Simulation summary

crystal & space group & system & theory & result \\
\hline
Ba2MnIr3O12 & R-3m & iridium-193 Mössbauer spectra & r²SCAN & Ir isomer shift δ (vs. Ir metal) 0.28 mm/s \\
Sc2NiIrAl4 & Amm2 & iridium-193 Mössbauer spectra & r²SCAN & Ir isomer shift δ (vs. Ir metal) 1.28 mm/s \\
La2IrAgZn4 & Amm2 & iridium-193 Mössbauer spectra & r²SCAN & Ir isomer shift δ (vs. Ir metal) 0.77 mm/s \\
Sc6IrGe2 & P-62m & iridium-193 Mössbauer spectra & r²SCAN & Ir isomer shift δ (vs. Ir metal) 2.58 mm/s \\
Mg6IrAu5 & Cmmm & iridium-193 Mössbauer spectra & r²SCAN & Ir isomer shift δ (vs. Ir metal) -0.14 mm/s \\
rutile-type iridium oxide & - & iridium-193 Mössbauer spectra & r²SCAN & Ir isomer shift δ (vs. Ir metal) -0.92 mm/s \\
Nb6FeIr & Pm-3 & 193Ir Mössbauer spectrum & r²SCAN & Ir isomer shift δ (vs. Ir metal) 1.79 mm/s; Mössbauer quadrupole splitting of iridium 0.00 mm/s \\
Sc3IrZn3Ge2 & P-62m & iridium-193 Mössbauer spectra & r²SCAN & Ir isomer shift δ (vs. Ir metal) 0.87 mm/s \\